Simulation summary

According to r²SCAN+rVV10, AsBiGa2 (space group P-4m2, tetragonal) has a net magnetic moment μ of 0.00 Bohr magnetons per atom. According to r²SCAN, GeSc3Se2 (space group Immm, orthorhombic) has a r2SCAN square-wire resistivity ρ (w = 8 nm, T = 300 K, any SOC correction included) of 30.0 micro-ohm cm, a Drude relaxation time at room temperature (r2SCAN, with any spin-orbit correction) of 16.0 fs, a Ziman resistivity ρe-ph at T = 77 K (r²SCAN plus SOC correction, if any) of 2.28 micro-ohm cm, an unscreened plasma frequency ωp from the r²SCAN functional of 3.95 eV, a phonon-limited TCR at room temperature (r2SCAN, including any SOC correction) of 0.379 % per K and a r2SCAN electrical resistivity anisotropy ratio (max/min, including any SOC correction) of 1.22. At the r²SCAN level, sodium carbodiimide (space group C2/m, monoclinic) shows a mean atomic volume of 12.8 Å3/atom. According to r²SCANh, Zn3BeS4 (space group R3m) has a theoretical direct band gap of 3.84 eV, a ρ of 3.78 g/cm^3 and a decomposition energy ΔEd (compound minus competing phases) of 39 meV atom⁻¹. According to r²SCAN+U+rVV10, Cl2ITi (space group P-1, triclinic) has a formation enthalpy of -1.57 eV/atom. According to PBE0, F8HfLi2Pb (space group I-4, tetragonal) (remark: without LO-TO splitting) has a highest optical phonon frequency at Γ of 520 1/cm. At the r²SCAN+rVV10 level, Al4As4CdSe (space group R3m, rhombohedral) shows a formation enthalpy of -0.62 eV/atom. At the HSE06 level, CaNb2O6 (space group Pbcn) shows a lattice thermal conductivity along the a axis at room temperature from the Boltzmann transport equation with HSE06 of 2.93 W m⁻¹ K⁻¹, a b-axis lattice thermal conductivity at room temperature (HSE06, phonon BTE) of 2.86 W m⁻¹ K⁻¹, a HSE06 lattice thermal conductivity κ_lat in the c direction at room temperature from the phonon Boltzmann equation of 5.58 W m⁻¹ K⁻¹, a phonon mean free path at 50% cumulative lattice thermal conductivity at room temperature (BTE, HSE06) of 18.3 nm, an orientation-averaged phonon thermal conductivity at room temperature excluding phonon-isotope scattering (BTE with the HSE06 hybrid functional) of 3.82 W m⁻¹ K⁻¹ and a Γ_4ph/Γ_total of heat-carrying modes (300 K, BTE, HSE06) of 6.7 %. At the r²SCAN level, Cr3InMg2S8 (space group R-3m, rhombohedral) shows a formation enthalpy of -1.18 eV/atom. According to r²SCAN, the (021) face of Ag5Cd5Sr2 (space group Pmmm, orthorhombic) has a surface energy of 0.76 J/m². At the r²SCAN level, GaMn3V2 (space group Cmmm, orthorhombic) shows a bulk modulus B of 95 GPa. According to PBEsol, BMgNi3 (space group Pm-3m, cubic) has a ρ of 6.30 g/cm^3, a decomposition energy ΔEd (compound minus competing phases) of 80 meV atom⁻¹ and a total density of states (TDOS) at EF of 0.92 per eV per atom. According to r²SCAN+rVV10, La3O3Se (space group R-3, rhombohedral) has a formation enthalpy of -3.31 eV/atom. At the r²SCAN, intrinsic part, bands filled at 300 K level, Mo9Se11 (space group Cmcm, orthorhombic) (remark: without its moments) shows a spin Hall conductivity (r2SCAN) of -139 ħ/e S/cm and a r2SCAN spin Hall conductivity with spin polarization parallel to the spin current of 113 ħ/e S/cm. At the r²SCAN+U level, pyrophanite (MnTiO3) (space group R-3) shows a minimum optical phonon frequency at q = 0 of 164 1/cm. At the r²SCAN+U level, O6Si2V (space group C2/c, monoclinic) (remark: the magnetic order is undecided) shows a maximum local magnetic moment of 0.79 μB, a saturation magnetization of 0.11 T and a lowest energy among non-FM spin configurations, referenced to FM of 0.0 meV per magnetic atom.